Computed values

When the Be_{Ga}-Mg_{Ga} complex in β-gallium(III) oxide (charge -1, spin 1/2, on the Ga site with 4 O at a mean 1.84 Å and the Ga site with 6 O at a mean 2.00 Å, about C1 symmetry, nucleus: Ga with 4 O at 1.81 to 1.91 Å, 1.91 Å from the atom with the most spin) is calculated with r²SCAN on HSE06 geometries, the ⁶⁹Ga quadrupolar coupling constant CQ is 26.3 MHz and the Voronoi spin population of the atom is -0.008 electrons.
We ran r2SCAN on an extra Na atom in amorphous GeS2 (charge +1, mean over cells) (remark: a learned potential made the glass; the guest binds to a flaw of the glass in some cells) and found that its QTAIM charge of Na at the start of migration is 0.88 e, its net magnetic moment (spin) before the hop is 0.0 μ_B, its nearest-neighbour distance of Na in the initial state of migration is 2.75 Å and its distortion energy of the amorphous matrix in the initial state of migration is -0.01 eV.
When (0001)-oriented wurtzite Al₀.₈₆Sc₀.₁₄N between short-circuited nitrogen-terminated NbN(111) electrodes (8 cation planes, ordered alloy, rarer cation in zigzag chains, NbN (rock salt) strained to fit, one domain, plane index increasing along P from the interface it points away from) is calculated with r²SCAN+rVV10 (remark: not checked against measurements; an electrode reconstructed; an interface reacted), the out-of-plane polar displacement of cations relative to anions in cation layer 1 is 0.47 Å, the out-of-plane polar displacement of cations relative to anions in cation layer 2 is 0.52 Å, the out-of-plane polar displacement of cations relative to anions in cation layer 3 is 0.54 Å, the out-of-plane polar displacement of cations relative to anions in cation layer 4 is 0.54 Å, the out-of-plane polar displacement of cations relative to anions in cation layer 5 is 0.54 Å and the out-of-plane polar displacement of cations relative to anions in cation layer 6 is 0.54 Å.
We ran r²SCAN ΔSCF on a Zn atom (neighbours O at 1.93, 2.00 and 2.11 Å; H at 1.59 Å; nearest metal Zn at 2.68 Å; 1.59 Å from the defect) at interstitial H (charge -1; as H on metal; nearest metals Zn at 1.6 Å, Zn at 1.9 Å, In at 2.2 Å, Zn at 3.0 Å and In at 3.4 Å) in amorphous In-Zn oxide (In:Zn = 1:2) (remark: not checked against measurements; a learned potential made the glass; usually not the lowest form at this charge; without the cell's charged background, about 0.2 eV higher per unit of positive charge) and found that its zinc 2p core-level binding energy minus its mean value in the film without defects is 0.45 eV.
When the etch step (*Cl)(*SH)2ZnCl → the surface without it + ZnCl2(g) (ZnCl2 leaving; once the site has reacted with 2 HCl) on bare zinc-blende ZnS(110) (1.22 nm² cell) is calculated with r²SCAN+rVV10, the zero-point correction to the reaction energy to the separated products is -0.03 eV.
When Li on La's site in hexagonal La2O3 (P-3m1) is calculated with DD-RSH-CAM (remark: this charge state isn't settled), the nearest-neighbour Li–O distance, charge state +2 is 1.93 Å, the lithium displacement from the lattice site in the +2 charge state is 0.75 Å, the nearest-neighbour Li–O distance, charge state +1 is 1.95 Å, the lithium displacement from the lattice site in the +1 charge state is 0.73 Å, the nearest-neighbour Li–O distance, charge state 0 is 1.99 Å and the lithium displacement from the lattice site in the 0 charge state is 0.59 Å.
We ran HSE06-D3(BJ)//r²SCAN+rVV10 on the reaction Mg* + 2 Hdmae(g) → Mg vacancy holding 2 H + Mg(dmae)2(g) (dmae = 2-dimethylaminoethoxide) at a top Mg atom (originally bonded to 5 O) on pristine MgO(100) surface (surface area of 1.41 nm² per cell) (remark: r2SCAN+rVV10 missed its lab check on which materials etch) and found that its overall energy of reaction per atom etched is 1.63 eV.
We ran r²SCAN+rVV10//rev-vdW-DF2 on SiHCl₃/CoSi₂(111) (Si termination, CH₂CHCH₂ precoverage 6.3 nm⁻²) (in-plane cell area 1.12 nm²) (remark: the same calculation in rev-vdW-DF2 missed its lab check on clean surfaces; the surface itself rearranges; the search may have missed a lower arrangement of the layer) and found that its adsorption energy, with more negative values meaning stronger binding is -0.44 eV and its weakening of adsorption relative to the clean surface (positive if weaker) is -0.03 eV.
When In-site-doped In₂O₃ (Ia-3) with [Ta]/([Ta] + [In]) = 1.56% (4.8×10²⁰ cm⁻³) (periodic supercell, dopant charge state q = 0, site next to 6 O, undoped r2SCAN cell parameters, site point group 2, SOC not included) is calculated with TASK on r²SCAN geometries (remark: not checked against measurements; another form is close in energy, and other methods may prefer it), the change in VBM energy due to doping, with the host atom cores as reference is -0.036 eV, the spectral weight retained by the valence band edge is 92 %, the VBM weight on Ta is 0.0 %, the change in CBM energy due to doping, with the host atom cores as reference is -0.047 eV, the unfolded weight at the conduction band edge Ec is 99 % and the proportion of the CBM wavefunction residing on Ta is 0.4 %.
When the reaction SiBr3I* → SiBr3* + I* on Si/Ti-terminated C54-TiSi2(131) (axes a < b < c) is calculated with RPBE//rev-vdW-DF2 (remark: it probably has a faster way to split; no saddle, as the path falls straight to the products; the top lies below the separated reactants or products), the barrier along the proposed path, relative to the gas-phase reactant is -1.05 eV.
We ran PBEsol on the band of the O-H stretch of hydrogen-bonded OH bonded to Si (one mode per cell) at the reacting site before the step O-H* + O-Hf(OMe)3* → (O)2Hf(OMe)2* + MeOH (earlier: Hf(OMe)4 monomer binds at O-H and loses OMe as MeOH) on a-SiO₂ with 4.1 surface OH sites per nm² (in-plane cell area of 1.5 nm²) (remark: one small patch, and a learned potential made the glass) and found that its average length of the stretching bonds is 1.016 Å.
We ran PBEsol on randomly distributed substitutional Rh on Ni sites in nickel monosilicide (NiSi) (Pnma) (defect-to-lattice-site ratio 12.0:100, corresponding to 24% of the nickel positions) (remark: a cell changed shape, which a film might not allow) and found that its typical spacing from one rhodium atom to the closest other rhodium atom is 2.83 Å, its typical distance d(Rh–Ni) to the closest Ni atom is 2.72 Å, its typical distance d(Rh–Si) to the closest Si atom is 2.34 Å, its typical spacing from one nickel atom to the closest other nickel atom is 2.68 Å, its typical distance d(Ni–Si) to the closest Si atom is 2.29 Å and its typical spacing from one silicon atom to the closest other silicon atom is 2.62 Å.